Simulation summary

compound & space group & case & functional & remark & result \\
\hline
excess Nb atom in non-crystalline Ta$_{40}$W$_{35}$Si$_{25}$ & - & inserted into the largest voids, then relaxed, average over sites & r2SCAN & not checked against measurements; a learned potential made the glass; the glass settled further at some sites & heat of solution relative to bulk Nb 1.26 eV \\
Nb$_2$N & P$\bar{3}$1m & Mg$_{\mathrm{i}}$ defect & r2SCAN & not checked against measurements & dissolution energy of Mg, referenced to bulk Mg 6.59 eV \\
Si-rich a-SiN:H with 13 at.% H (Si$_{52}$N$_{56}$H$_{16}$ model) & - & one He atom, site of lowest insertion energy in one supercell, nearest atom of the unperturbed glass 2.52 Å from its center, tightest contact He–H 2.56 Å & rev-vdW-DF2 on r2SCAN+rVV10 geometries & not checked against measurements; the glass is a bond-switching model & incorporation energy relative to the isolated gas species (negative if bound) -0.03 eV \\
an extra W atom in amorphous TiO2 & - & charge +4, Fermi level at mid-gap, mean over cells' lowest sites & r2SCAN+rVV10 on r2SCAN geometries & not checked against measurements; a learned potential made the glass; charge or spin leaves the guest in some cells & heat of solution relative to bulk W -4.08 eV; solution energy with a gas-phase W atom as reference -12.43 eV \\